r²SCAN+rVV10//rev-vdW-DF2 predicts that Si-terminated Mo$_{3}$Si(110) with an adlayer of CHC (lateral cell area: 1.35 nm²) (remark: not checked against measurements; the surface itself rearranges) has an average formation energy per adsorbate at a coverage of 7.4 nm⁻², relative to gas-phase CH$_{4}$ and H$_{2}$ of 3.25 eV, an average formation energy per adsorbate at a coverage of 8.1 nm⁻², relative to gas-phase CH$_{4}$ and H$_{2}$ of 3.39 eV, an average formation energy per adsorbate at a coverage of 8.9 nm⁻², relative to gas-phase CH$_{4}$ and H$_{2}$ of 3.51 eV and an average formation energy per adsorbate at a coverage of 11.8 nm⁻², relative to gas-phase CH$_{4}$ and H$_{2}$ of 3.79 eV.
B2GP-PLYP-D3(BJ)//ωB97X-D3(BJ) gives gaseous GaMe2(NMe3) (name: dimethyl(trimethylamine)gallium) (remark: not checked against measurements) a vertical ionization energy of 5.74 eV, an adiabatic IP of 4.65 eV, an EA_ad of 0.38 eV and a vertical detachment energy of the anion of 0.89 eV.
transition-state theory on rev-vdW-DF2//r²SCAN+rVV10 predicts that tricarbonyl(trimethylenemethane)ruthenium adsorbed on Cu$_{2}$O(100) surface bearing 5.6 bridging OH groups per nm², representing the native oxide of copper (surface cell area 1.43 nm², p = 10 Pa) (remark: not checked against measurements) has a base-10 logarithm of the equilibrium fractional coverage of the intact adsorbate at 250 °C, without reactions of -8.4.
r²SCAN+rVV10 gives a Cl atom (in Cl3W; bonded to W, and to 3 Mo of the surface) of the adsorbed product of the step WCl4* → WCl3* + Cl* (earlier: WCl5 dissociates at its bond to Cl) on clean (110) surface of molybdenum (adsorbed at an areal density of 0.89/nm²) (remark: the product may have lower forms) a r(Cl-W) of 2.51 Å, a distance from Cl to the nearest surface Mo atom of 2.71 Å, a max. Cl-Mo bond length (adsorbate-substrate) of 2.75 Å and a height above the topmost non-hydrogen atom of the adsorbate-free surface of 2.2 Å.
ωB97M-V//ωB97X-D3(BJ) predicts that the gas-phase ion-pair formation e⁻ + GaMe3(SMe2) → GaMe3⁻ + Me2S⁺ + e⁻ (remark: not checked against measurements) has an E$_{th}$ (thermochemical, 0 K) of 9.30 eV.
rev-vdW-DF2 on r²SCAN+rVV10 geometries gives the reaction Si-CH3 + HF → Si-F + CH4 of one molecule with one Si-CH3 bond in Si$_{40}$C$_{44}$H$_{60}$ model of a-SiC:H at 42 at% H (at one typical 1.86 Å bond of the attacked SiC4 unit, leaving-group C attached to 3 H and 1 Si, its other bonds at 107°, 113° and 114° to this one) (remark: not checked against measurements; the glass is a bond-switching model) an initial-state energy (molecule next to the bond) referenced to the free gas and the bare glass of 0.04 eV.
r²SCAN gives an O atom (bonded to 2 In and 2 Zn; 2.80 Å from the defect) at an O vacancy (charge +2; the missing O was bonded to 2 In and 2 Zn; nearest metals Zn at 2.3 Å, In at 2.4 Å, Zn at 2.5 Å, In at 2.6 Å and Zn at 3.0 Å) in amorphous In-Ga-Zn-O (In:Ga:Zn = 5:1:6) (remark: not checked against measurements; a learned potential made the glass; without the cell's charged background, about 0.2 eV higher per unit of positive charge; with the core hole its sign may differ) an O 1s binding energy shift in the initial-state approximation, relative to the O mean in the pristine film of 0.31 eV and an O 1s binding energy shift without final-state effects, relative to the same atom in the absence of the defect of 0.48 eV.
RPBE + dilute-defect thermodynamics predicts that Al_Zr–Zr_i defect pair in Al$_{3}$Zr$_{4}$ (No. 191) (lowest-energy configuration found) (remark: not checked against measurements) has an effective formation energy at 300 °C in the stoichiometric crystal of 4.12 eV, an effective formation energy at 300 °C with 0.2 at.% excess Al of 3.31 eV and an effective formation energy at 300 °C with 0.2 at.% excess Zr of 4.93 eV.
r²SCAN+rVV10 predicts that the reaction P=O + NH3 → P(NH2)-OH of one molecule with one P=O bond in borophosphosilicate glass (BPSG) with 3 B and 2 P atoms per 14 Si atoms (Si$_{28}$B$_{6}$P$_{4}$O$_{75}$ cell) (at a 1.45 Å bond chosen as representative, where the P under attack has four O neighbors at 1.45, 1.56, 1.56 and 1.58 Å and the O of the double bond is bonded to 1 P) (remark: the glass is a bond-switching model) has a ΔE$_{ZPE}$ at the TS (vs. free gas + empty glass) of 0.01 eV and a ΔZPE of reaction (vs. free molecule + bare glass) of 0.13 eV.
B2GP-PLYP-D3(BJ)//ωB97X-D3(BJ) gives the gas-phase dissociative ionization e⁻ + HfOF → HfO⁺ + F + 2 e⁻ (remark: not checked against measurements) an E$_{th}$ (thermochemical, 0 K) of 13.56 eV.
scalar-relativistic r²SCAN predicts that a pair of neutral Ge and Sr atoms in vacuum (lab energies for Ge on stationary Sr, classical scattering off the repulsive wall of the lowest electronic state found) (remark: not checked against measurements) has a stopping cross section due to elastic nuclear collisions at 183 eV of 401 eV Å², a stopping cross section due to elastic nuclear collisions at 549 eV of 724 eV Å², a stopping cross section due to elastic nuclear collisions at 1829 eV of 1300 eV Å² and a stopping cross section due to elastic nuclear collisions at 5487 eV of 2060 eV Å².
rev-vdW-DF2//r²SCAN+rVV10 gives the reaction Hf* + F* + Hhfac(g) → Hf(hfac)* + HF(g) at a top Hf atom (originally bonded to 6 F) on amorphous-phase HfOF$_{2}$ (A = 1.39 nm² per surface cell) (remark: not checked against measurements; a state may be metastable; one site of one small amorphous model) a reaction energy of ligand uptake of -0.14 eV.